Simulation summary

At the r2SCAN level, Al on the Co site at the coincidence interface between B20 CoSi(001) and O-terminated α-quartz SiO<sub>2</sub>(0001) (substituting for Co 1.8 Å from the interface plane, one solute atom per 1.54 nm², matched at 8:7 surface cells, rotated by 0°, SiO2 strained by 2.9% and 1.8%) (remark: not checked against measurements; an idealized interface, with no sites tried inside the SiO2; the partner has distorted; r2SCAN probably overstates its magnetism; the host has moments that may be an artifact; the interface was relaxed in a higher electronic state) shows a segregation energy from a substitutional site in bulk CoSi (negative if bound) of -1.74 eV.
At the r2SCAN level, boron substituting for silicon at the coincidence interface of B20-structure CoSi(001) with Ta-terminated TaN(0001) of WC type (substituting for Si 0.7 Å from the interface plane, one solute atom per 1.54 nm², matched at 8:21 surface cells, rotated by 0°, TaN strained by -0.5% and -1.5%) (remark: not checked against measurements; an idealized interface, with no sites tried inside the TaN; r2SCAN probably overstates its magnetism; the host has moments that may be an artifact; the interface was relaxed in a higher electronic state; the solute relaxes over 1 Å off that site) shows a segregation energy from a substitutional site in bulk CoSi (negative if bound) of -0.60 eV.